r2SCAN+rVV10 run on C20H18I2N2O6Pd [P-1] finished: hole effective mass along the a axis = 1.4 m0